formula, system, functional, remark, result
amorphous InGaZnO4 with 6.9 OH per nm², "W atom (in C8H19N2OW; bonded to 2 N and O, and to 2 O of the surface) of the adsorbed product of the step O-W(NtBu)2(NMe2)* + H2O → O-W(NtBu)2(OH)* + HNMe2 (earlier: W(NtBu)2(NMe2)2 binds at O-H and loses NMe2 as HNMe2), coverage 0.86 per nm²", HSE06 ΔSCF on r2SCAN+rVV10 geometries, "not checked against measurements; one small patch, and a learned potential made the glass; the surface is metastable, as it has a lower form; the product may have lower forms; less sure for a transition metal in a compound", core-level W 4f7/2 binding-energy shift (relative to W bonded to 4 N in gaseous W(NtBu)2(NMe2)2) 0.93 eV
bare Al(111), "W atom (bonded to 5 Cl, and to 4 Al of the surface) of intact adsorbed WCl5, coverage 0.91 per nm²", RPBE ΔSCF on r2SCAN+rVV10 geometries, not checked against measurements; may be in another magnetic state; less sure for a transition metal in a compound, W 4f7/2 BE shift from W with 6 bonded F neighbors in WF6 vapor (WF of the adsorbate-free surface added) -9.66 eV